the reaction Si2H6* → SiH3SiH2* + H* on Co/Si-terminated CoSi(100) precovered with 1.9 (EtCp) per nm², 1.56 nm² cell
functional: rev-vdW-DF2
remark: this method missed its lab check on clean surfaces' barriers
reverse activation barrier from the separately adsorbed products: 0.67 eV
energy of the transition state relative to the gas-phase reactant: -2.13 eV

hafnium oxide (HfO2) [Pca21, No. 29], C replacing O, charge -2, at a 4-fold site of O, C1 symmetry, atom: the defect's C, with 4 Hf as neighbours
functional: r²SCAN
single-atom (Einstein) wavenumber (stiffest axis, with all other atoms held): 819 cm-1
single-atom (Einstein) wavenumber (middle axis, with all other atoms held): 713 cm-1
single-atom (Einstein) wavenumber (softest axis, with all other atoms held): 671 cm-1